Simulation summary

Compound	Space group	Case	Method	Result
tetragonal ScPdCuGe2	I-4m2, No. 119	(001) in-plane biaxial strain of -3.6%, no out-of-plane cell relaxation	r2SCAN+D3(BJ)-ATM	DOS within ~0.2 eV of EF 0.331 states/eV per atom; strain energy 38.15 meV atom⁻¹; average of the two in-plane principal stresses (tension taken as positive) -11.40 GPa
monoclinic AlSiTe3	C2/m, No. 12	(001) in-plane biaxial strain of +1%	r2SCAN+rVV10	cell volume per atom 29.7 Å³ per atom
monoclinic PtNiCuAl2	Cm, No. 8	-	r2SCAN	DOS within ~0.4 eV of EF 0.436 states/eV per atom
orthorhombic Sr3CaTe4	Cmmm, No. 65	-	HSE06	mass per unit volume 4.657 g/cm³; average nearest-neighbor distance ⟨dNN⟩ 3.282 Å; lattice constant a 9.360 Å; lattice parameter b 13.24 Å; lattice parameter c 4.681 Å; Sr–neighbour distance averaged over the 6 closest atoms 3.328 Å
trigonal Ba2NiPdO6	P-3m1, No. 164	-	TASK	electron effective mass m* 3.21 m_0
CsKO2	C2/c	-	SCAN	cell volume per atom 22.7 Å³ per atom
orthorhombic InGa5P6	Pmm2, No. 25	-	r2SCAN	E_f -0.49 eV atom⁻¹
RbMgInBr6	P312	-	PET-OMAD-S (machine-learned potential)	E_f -1.40 eV atom⁻¹
trigonal arsenic triselenide	P-3m1, No. 164	(0001) in-plane biaxial strain of +2.4%, no out-of-plane cell relaxation	rVV10	frequency of the lowest Γ-point optical mode (negative values denote imaginary frequencies) -52.11 cm⁻¹
tetragonal AgCuCdSiSe4	I-4, No. 82	-	r2SCAN+D3(BJ)	electron effective mass m* 0.11 m_0
orthorhombic V6CrMo3	Amm2, No. 38	-	MS2	DOS within ~0.4 eV of EF 1.104 states/eV per atom
rhombohedral CdZn3S4	R3m, No. 160	-	r2SCAN	lattice constant a 3.880 Å; lattice parameter c 38.55 Å; mass per unit volume 4.329 g/cm³; average nearest-neighbor distance ⟨dNN⟩ 2.354 Å; shortest S–X distance (X in the first shell) 2.322 Å; longest center-to-vertex distance in the S coordination polyhedron 2.528 Å